{"formula": "first intermediate in the aqueous cleavage of the Si-Si bond of SiH(OSiH3)2-SiH3 (a cluster model of silicon's native oxide) by NH2O⁻", "case": "3 further explicit waters, etchant at 1 mol/L, associative path; at this point: adduct", "xc": "ωB97M-V/SMD//B3LYP-D4", "Si-Si WBO (bond to leaving group)": 0.89, "intrinsic atomic orbital (IAO) charge on the Si center [e]": 1.21, "leaving Si atom charge (IAO) [e]": 0.29}
{"formula": "SiF3-SiH2OH(aq)", "case": "initial state, bond at the dash not yet attacked", "xc": "ωB97M-V/SMD//B3LYP-D4", "Si-Si WBO (bond to leaving group)": 0.88, "intrinsic atomic orbital (IAO) charge on the Si center [e]": 1.65, "leaving Si atom charge (IAO) [e]": 0.85, "highest occupied MO energy [eV]": -10.710, "LUMO energy level (E_LUMO, potentially a diffuse state) [eV]": 0.582}
{"formula": "transition state in the aqueous cleavage of the Si-Si bond of SiH3-SiH3 (a cluster model of silicon) by water", "case": "no further explicit waters, etchant at 1 mol/L, direct path with no adduct; at this point: Si-O forms, Si-Si breaks and H transfer", "xc": "ωB97M-V/SMD//B3LYP-D4", "Si-Si WBO (bond to leaving group)": 0.37, "intrinsic atomic orbital (IAO) charge on the Si center [e]": 0.85, "leaving Si atom charge (IAO) [e]": -0.11, "Wiberg bond index of the forming Si–O bond": 0.49}
{"formula": "the second transition state in the aqueous cleavage of the Si-Si bond of SiF-Si at a corner of a ten-atom cage cut from silicon and capped with H, as on a (111) face (a cluster model of silicon) by water (helped by H3PO4)", "case": "3 further explicit waters, etchant at 1 mol/L, associative path; at this point: Si-Si breaks and 2 H transfers", "xc": "ωB97M-V/SMD//B3LYP-D4", "Si-Si WBO (bond to leaving group)": 0.11, "intrinsic atomic orbital (IAO) charge on the Si center [e]": 1.08, "leaving Si atom charge (IAO) [e]": -0.33}
{"formula": "first transition state in the aqueous oxidation of the Si-Si bond of SiH(OH)-Si on an edge of a ten-atom cage cut from silicon and capped with H, as on a (100) face (a cluster model of silicon) by H2O2 with HCl", "case": "3 further explicit waters, etchant at 1 mol/L, its parts already together, multistep oxidation; at this point: Si-O forms and H transfer", "xc": "ωB97M-V/SMD//B3LYP-D4", "Si-Si WBO (bond to leaving group)": 0.94, "intrinsic atomic orbital (IAO) charge on the Si center [e]": 0.63, "leaving Si atom charge (IAO) [e]": 0.02, "Wiberg bond index of the forming Si–O bond": 0.40}
{"formula": "the second transition state in the aqueous cleavage of the Si-Si bond of Si(SiH3)F2-SiH3 (a cluster model of silicon) by water", "case": "6 further explicit waters, in pure water, associative path; at this point: Si-Si breaks", "xc": "ωB97M-V/SMD//B3LYP-D4", "Si-Si WBO (bond to leaving group)": 0.12, "intrinsic atomic orbital (IAO) charge on the Si center [e]": 1.59, "leaving Si atom charge (IAO) [e]": -0.28}
{"formula": "the first transition state in the aqueous oxidation of the Si-Si bond of SiHF-Si on an edge of a ten-atom cage cut from silicon and capped with H, as on a (100) face (a cluster model of silicon) by H2O2 with NH3", "case": "3 further explicit waters, etchant at 1 mol/L, its parts already together, multistep oxidation; at this point: Si-O forms and H transfer", "xc": "ωB97M-V/SMD//B3LYP-D4", "Si-Si WBO (bond to leaving group)": 0.95, "intrinsic atomic orbital (IAO) charge on the Si center [e]": 0.76, "leaving Si atom charge (IAO) [e]": -0.01, "Wiberg bond index of the forming Si–O bond": 0.16}
{"formula": "the first transition state in the aqueous oxidation of the Si-Si bond of Si(OH)F-Si on an edge of a ten-atom cage cut from silicon and capped with H, as on a (100) face (a cluster model of silicon) by H2O2 with HF", "case": "3 further explicit waters, etchant at 1 mol/L, its parts already together, multistep oxidation; at this point: Si-O forms and H transfer", "xc": "ωB97M-V/SMD//B3LYP-D4", "Si-Si WBO (bond to leaving group)": 0.92, "intrinsic atomic orbital (IAO) charge on the Si center [e]": 1.11, "leaving Si atom charge (IAO) [e]": -0.01, "Wiberg bond index of the forming Si–O bond": 0.21}
{"formula": "transition state in the aqueous oxidation of the Si-Si bond of SiH2(OH)-SiH3 (a cluster model of silicon) by ClO⁻", "case": "3 further explicit waters, etchant at 1 mol/L, one-step oxidation; at this point: 2 Si-O bonds form, Si-Si breaks and O-Cl breaks", "xc": "ωB97M-V/SMD//B3LYP-D4", "Si-Si WBO (bond to leaving group)": 0.94, "intrinsic atomic orbital (IAO) charge on the Si center [e]": 0.86, "leaving Si atom charge (IAO) [e]": 0.32, "Wiberg bond index of the forming Si–O bond": 0.19}
{"formula": "second saddle point on the aqueous HO2⁻ oxidation pathway of the Si-Si bond of Si(SiH3)(OH)2-SiH3, a silicon cluster model", "case": "1 further explicit water, etchant at 1 mol/L, multistep oxidation; at this point: Si-O forms, Si-Si breaks, O-O breaks and H transfer", "xc": "ωB97M-V/SMD//B3LYP-D4", "Si-Si WBO (bond to leaving group)": 0.66, "intrinsic atomic orbital (IAO) charge on the Si center [e]": 1.27, "leaving Si atom charge (IAO) [e]": 0.27}
{"formula": "first transition state in the aqueous oxidation of the Si-Si bond of Si(OH)-Si at a corner of a ten-atom cage cut from silicon and capped with H, as on a (111) face (a cluster model of silicon) by peracetic acid with HF", "case": "3 further explicit waters, etchant at 1 mol/L, its parts already together, multistep oxidation; at this point: Si-O forms and 2 H transfers", "xc": "ωB97M-V/SMD//B3LYP-D4", "Si-Si WBO (bond to leaving group)": 0.81, "intrinsic atomic orbital (IAO) charge on the Si center [e]": 0.67, "leaving Si atom charge (IAO) [e]": 0.06, "Wiberg bond index of the forming Si–O bond": 0.29}
{"formula": "first transition state in the aqueous cleavage of the Si-Si bond of Si(SiH3)3-SiH3 (a cluster model of silicon) by water (helped by NH3)", "case": "3 further explicit waters, etchant at 1 mol/L, associative path; at this point: Si-O forms and H transfer", "xc": "ωB97M-V/SMD//B3LYP-D4", "Si-Si WBO (bond to leaving group)": 0.96, "intrinsic atomic orbital (IAO) charge on the Si center [e]": 0.13, "leaving Si atom charge (IAO) [e]": 0.38, "Wiberg bond index of the forming Si–O bond": 0.27}
{"formula": "second reaction intermediate of aqueous-phase cleavage of Si(SiH3)3-SiH3, a silicon cluster model, at the Si-Si bond by the OH⁻ anion", "case": "3 further explicit waters, etchant at 1 mol/L, associative path; at this point: with the bond broken and a new group on the center", "xc": "ωB97M-V/SMD//B3LYP-D4", "Si-Si WBO (bond to leaving group)": 0.37, "intrinsic atomic orbital (IAO) charge on the Si center [e]": 0.39, "leaving Si atom charge (IAO) [e]": -0.08, "WBI of the newly formed Si–O bond": 0.53}
{"formula": "TS1 along the solution-phase (water) Si-Si bond-cleavage path of SiH2(OH)-SiH3, a Si cluster model, by the NH2O⁻ ion", "case": "3 further explicit waters, etchant at 1 mol/L, associative path; at this point: Si-O forms", "xc": "ωB97M-V/SMD//B3LYP-D4", "Si-Si WBO (bond to leaving group)": 0.95, "intrinsic atomic orbital (IAO) charge on the Si center [e]": 0.87, "leaving Si atom charge (IAO) [e]": 0.33, "Wiberg bond index of the forming Si–O bond": 0.19}
{"formula": "second saddle point on the aqueous HO2⁻ oxidation pathway of the Si-Si bond of SiH(SiH3)2-SiH3, a silicon cluster model", "case": "4 further explicit waters, etchant at 1 mol/L, multistep oxidation; at this point: Si-O forms, Si-Si breaks, O-O breaks and H transfer", "xc": "ωB97M-V/SMD//B3LYP-D4", "Si-Si WBO (bond to leaving group)": 0.65, "intrinsic atomic orbital (IAO) charge on the Si center [e]": -0.02, "leaving Si atom charge (IAO) [e]": 0.69, "Wiberg bond index of the forming Si–O bond": 0.18}
{"formula": "first intermediate in the aqueous cleavage of the Si-Si bond of SiF3-SiH2CH3 (a cluster model of carbon-doped silicon) by water", "case": "3 further explicit waters, in pure water, associative path; at this point: adduct", "xc": "ωB97M-V/SMD//B3LYP-D4", "Si-Si WBO (bond to leaving group)": 0.89, "intrinsic atomic orbital (IAO) charge on the Si center [e]": 1.64, "leaving Si atom charge (IAO) [e]": 0.53, "WBI of the newly formed Si–O bond": 0.56}
{"formula": "first intermediate in the aqueous oxidation of the Si-Si bond of Si(SiH3)3-SiH3 (a cluster model of silicon) by H2O2 with HF", "case": "3 further explicit waters, etchant at 1 mol/L, its parts already together, multistep oxidation; at this point: with the bond whole", "xc": "ωB97M-V/SMD//B3LYP-D4", "Si-Si WBO (bond to leaving group)": 0.76, "intrinsic atomic orbital (IAO) charge on the Si center [e]": -0.28, "leaving Si atom charge (IAO) [e]": 0.75}
{"formula": "first intermediate of Si-Si bond rupture in the silicon model cluster SiH2(SiH3)-SiH3 by OH⁻ in water", "case": "1 further explicit water, etchant at 1 mol/L, associative path; at this point: adduct", "xc": "ωB97M-V/SMD//B3LYP-D4", "Si-Si WBO (bond to leaving group)": 0.95, "intrinsic atomic orbital (IAO) charge on the Si center [e]": 0.57, "leaving Si atom charge (IAO) [e]": 0.29, "WBI of the newly formed Si–O bond": 0.43}
{"formula": "the second intermediate in the aqueous cleavage of the Si-Si bond of Si(SiH3)F2-SiH3 (a cluster model of silicon) by F⁻", "case": "1 further explicit water, etchant at 1 mol/L, associative path; at this point: with the bond broken and a new group on the center", "xc": "ωB97M-V/SMD//B3LYP-D4", "Si-Si WBO (bond to leaving group)": 0.03, "intrinsic atomic orbital (IAO) charge on the Si center [e]": 1.66, "leaving Si atom charge (IAO) [e]": -0.25}